First-principles data

- MoPt5 (Cmmm), (010) surface, 17.7 Å film: DFT-PBEsol WF 5.32 eV
- RuZn4 (I4/m, no. 87), (110) facet, 17.7 Å thick film: rev-vdW-DF2 WF 3.68 eV
- Pt3Sn (P63/mmc, no. 194), (0001) facet, 4.6 Å thick film: HSE12s WF 5.23 eV
- Rh3GeBi2 (Cmc21, no. 36), (010) facet, 10.1 Å thick film: DFT-HSE06 WF 4.60 eV
- Hf6PdGa2 (P-62m), (10-10) surface, 20.2 Å film: DFT (LDA) WF 3.83 eV
- Sc2PdSi2, (100)-oriented film, around 13 Å in thickness, indices relative to the ordered structure's axes, outermost Sc exchanged for Mg: rev-vdW-DF2 WF 4.16 eV
- Hf2PtAu (P21/m, no. 11), (100) facet, 10.2 Å thick film: BEEF-vdW WF 4.04 eV
- SrRh2As2 (P21/c, no. 14), (001) facet, 16.7 Å thick film: N12 WF 3.81 eV
- HfNb2Si2 (P4/mbm), (101) surface, 10.8 Å film: SG4 WF 3.67 eV
- SrCaAg (I4mm, no. 107), (100) facet, 9.5 Å thick film: PBEsol+D3(BJ) WF 3.08 eV
- Ag2TcI6 (R-3, no. 148), 2D form, layer number N = 1: rVV10 WF 5.52 eV
- CsMo3Te3 (P63/m, no. 176), (10-10) facet, 8.7 Å thick film: DFT (LDA) (remark: doubtful) WF 3.05 eV
- MoMnGaC (P-3m1, no. 164), (11-20) facet, 5.9 Å thick film: DFT-r2SCAN WF 4.03 eV
- FeCo4Pt5 (Pmmm), (110) surface, 8.6 Å film: DFT-HSE06 WF 4.85 eV
- Hf4MoPd3 (P4/mmm, no. 123), (110) facet, 4.6 Å thick film: HSE12s WF 3.91 eV
- Sc2W2C3 (C2/m), (001) surface, 5.2 Å film: r2SCAN+SOC WF 4.69 eV
- NiAuZn3 (P21/m, no. 11), (010) facet, 7.3 Å thick film: HISS+SOC WF 4.47 eV
- LaIrAl, (010)-oriented film, thickness t ≈ 8 Å (ordered-cell indices): DFT-PBEsol WF 3.16 eV
- Ca6GaAl (I4/mmm, no. 139), (100) facet, 7.9 Å thick film: DFT-PBEsol WF 3.03 eV
- ScAuIn (P63/mmc, no. 194), (10-10) facet, 12.4 Å thick film: DFT-PBEsol WF 3.15 eV
- Pt6NiZn2 (Fmmm, no. 69), (001) facet, 11.7 Å thick film: DFT-PBEsol WF 5.36 eV
- Nb2Fe (I4/mmm), (100) surface, 6.2 Å film: N12 (remark: doubtful) WF 3.70 eV
- FeAs, (001)-oriented film, film thickness ~9 Å: DFT-PBEsol (remark: not the ground state; doubtful) WF 4.88 eV
- Mg4In3Ga2, (110) film, about 8 Å thick (on the ordered crystal's own axes), with Cd for the outermost In: MS1 WF 3.71 eV